A Lu-for-Ta substitution (site 2 of 2) in 4Hb-TaSe₂ (space group P6₃/mmc) (1/12 substitution) was studied in r2SCAN+D3(BJ), where its ΔE_sub equals -0.97 eV.
Within HSE06, V₂MoGe₆ (space group C222) is found to have an average DOS within approximately ±0.2 eV of the Fermi level of 0.281 states/eV per atom.
A Ni-for-Ag substitution in B11 TiAg (space group P4/nmm) (doped with 6.25% nickel) was studied in r2SCAN, where its a equals 2.887 Å, its cell length c equals 8.147 Å, its average distance from the dopant site to its 12 nearest neighbors equals 2.894 Å and its ΔV_atom/V_atom equals -0.900 %.
A neutral Ag-site vacancy (next to 6 Ag and 6 Cu) in Ag₆Cu₅Al (space group Amm2) (36 atoms/cell) was studied in OFR2, where its average DOS within approximately ±0.4 eV of the Fermi level equals 0.317 states/eV per atom.
In3Ga3Al4P6Sb4 (space group Cm) was studied in PET-OMat-S (machine-learned potential), where its heat of formation equals -0.23 eV/atom.
A (001) thin film of TaV₅W₆ (approximately 13 Å thick, {110} in cubic notation) was studied in PBEsol, where its work function equals 4.86 eV.
A (110) slab of TaOsSb (space group F4̄3m) (film thickness 13.1 Å) was studied in HSEsol, where its theoretical VBM–CBM gap equals 0.31 eV.
Within r2SCAN, Sb substituting for Ge in GeSi2 (space group P63/mmc) (1 in 12) is found to have a ΔE_sub of 1.13 eV.
Within GAM, neutral H at an interstitial site in MgCdZn₄Te₆ (space group P1) (relative to the pure elements, supercell of 36 atoms) (remark: doubtful: it includes the strain energy of another functional's geometry) is found to have a ΔEf of 2.34 eV.
The (110) surface of BeCdO2 (space group I-42d) (9.8 Å film) was studied in LDA, where its VBM depth below vacuum equals 6.20 eV.
Within BEEF-vdW, an Ag-for-Si substitution in ThSi2-type YSi₂ (space group I4₁/amd) (1/20 substitution) is found to have an average DOS within approximately ±0.4 eV of the Fermi level of 0.406 states/eV per atom.
Within PBEsol, YScAsTe (space group R3m) is found to have an average DOS within approximately ±0.2 eV of the Fermi level of 0.527 states/eV per atom, an average vF of 3.625 10⁵ m/s, a GH of 49.24 GPa, a Hill-averaged Young's modulus of 121.9 GPa, a C11 of 129.2 GPa and a C12 of 45.31 GPa.